Q: What does PET-OMat-S (machine-learned potential) give for iron diboride in No. 59 (using the RuB$_{2}$ cell parameters)?
A: The lowest Γ-point phonon frequency excluding acoustic modes (imaginary reported as negative) is 178.1 1/cm.

Task: estimate the r2SCAN result for Ba2MgWO6 in #225 (cell parameters taken from Ba2CdWO6).
Answer: lowest Γ-point phonon frequency excluding acoustic modes (imaginary reported as negative) 98.07 1/cm, average electronic part of the relative permittivity 4.123, long-wavelength index of refraction (isotropic average) 2.031 and birefringence Δn (n$_{e}$ − n$_{o}$) 0.000

Q: What does HSE06 give for Mg$_{2}$PtZn in No. 194?
A: The lowest Γ-point phonon frequency excluding acoustic modes (imaginary reported as negative) is 63.07 1/cm.

Q: What does r2SCAN give for Mn$_{2}$CoSn in No. 216 (under biaxial strain of +1% in the (111) plane)?
A: The lowest Γ-point phonon frequency excluding acoustic modes (imaginary reported as negative) is 131.4 1/cm.